Calculated properties

Formula; Case; Theory; Remark; Harmonic vibrational wavenumber ν̃ [cm^-1]
SiO₂(101) (α-cristobalite, 4.9 single silanols/nm²); loss peak (mostly the O-H stretch of hydrogen-bonded OH bonded to Si) in the infrared difference spectrum (after less before, reacting groups only, field normal to the surface, 20 cm-1 line width) of the step O-Ru(C5H5)* + H2O + H2O → O-Ru(OH)* + CpH + H2O (earlier: RuCp2 binds at O-H and loses Cp as CpH), cell covering 1.6 square nanometres; r2SCAN+rVV10; "such values missed their lab check in r2SCAN+rVV10; the product may have lower forms"; 3530